DFT-LDA run on Na2TiNi2S4 (P-1, no. 2), Pt(Ni), 1 in 6 finished: mean density of states in a window of roughly ±0.4 eV centred on E_F = 0.546 states/eV per atom
TM run on V5Pd7 (C2/m, no. 12) finished: mean density of states in a window of roughly ±0.4 eV centred on E_F = 0.996 states/eV per atom
DFT (PBEsol) run on Y2IrSi (C2), Pt substituting for Ir, 1 in 7 finished: mean density of states in a window of roughly ±0.4 eV centred on E_F = 0.729 states/eV per atom
DFT-LDA run on Sc3As2Te (I4/mmm, no. 139), neutral Va(As), 30-atom cell finished: mean density of states in a window of roughly ±0.4 eV centred on E_F = 0.460 states/eV per atom
DFT (PBEsol) run on BaCu8P4 (P-1, no. 2), Au(Cu) (11-fold site), 1 in 16 finished: mean density of states in a window of roughly ±0.4 eV centred on E_F = 0.327 states/eV per atom
HSE06 hybrid DFT run on Nb5CuO6 (P4/mmm), far pair finished: mean density of states in a window of roughly ±0.4 eV centred on E_F = 0.198 states/eV per atom
HSE06 hybrid DFT run on Cu3AsS4 (P-43m, no. 215), F(S), 1 in 16 (remark: doubtful: the average over energy may be far from the value at the Fermi level itself, and can even change the other way) finished: mean density of states in a window of roughly ±0.4 eV centred on E_F = 0.233 states/eV per atom
r²SCAN+D3(BJ) run on Sc4Ru2PdGa (R-3m) finished: mean density of states in a window of roughly ±0.4 eV centred on E_F = 0.457 states/eV per atom
HISS run on Sc5HfN6 (C2/m, no. 12), Mo(Sc) (site 1 of 3), 1 in 15 finished: mean density of states in a window of roughly ±0.4 eV centred on E_F = 0.103 states/eV per atom
MS-PBEl run on Nb4VMo3Cr16 (P-43m) finished: mean density of states in a window of roughly ±0.4 eV centred on E_F = 1.166 states/eV per atom
DFT (PBEsol) run on La2YSn (P4/mmm, no. 123), neutral Y(Sn), 32-atom cell finished: mean density of states in a window of roughly ±0.4 eV centred on E_F = 1.208 states/eV per atom
OFR2 run on Ca2Pt3AlSi4 (C222, no. 21) finished: mean density of states in a window of roughly ±0.4 eV centred on E_F = 0.355 states/eV per atom
vdW-DF-cx run on Sc3Cu4Sn2 (P31m, no. 157), Pt(Cu) (9-fold site), 1 in 12 finished: mean density of states in a window of roughly ±0.4 eV centred on E_F = 0.613 states/eV per atom
AM05 run on Mg2Ga (P31c, no. 159), Cd(Ga) (site 1 of 2), 1 in 18 finished: mean density of states in a window of roughly ±0.4 eV centred on E_F = 0.342 states/eV per atom
r²SCAN+D3(BJ) run on Ta2Mo2S3Se5 (Cm, no. 8) finished: mean density of states in a window of roughly ±0.4 eV centred on E_F = 0.328 states/eV per atom
rVV10 run on TiMn2S6 (P-3m1) (remark: doubtful: the moment doesn't fit the electron count, so bands are partly filled on this k-mesh) finished: mean density of states in a window of roughly ±0.4 eV centred on E_F = 0.353 states/eV per atom, spin polarisation in the vicinity of the Fermi level = -29.50 %, largest atomic spin magnetic moment = 2.847 Bohr magnetons